DFT results

We ran GGA-PBE on ordered Sn0.5Ge0.5S2 in Cmmm and found that its cell volume per atom is 22.4 Å³/atom.
When MoN2Zr in P-6m2 (-1% biaxial strain in the (10-10) plane) is calculated with r2SCAN meta-GGA, the cell volume per atom is 10.9 Å³/atom.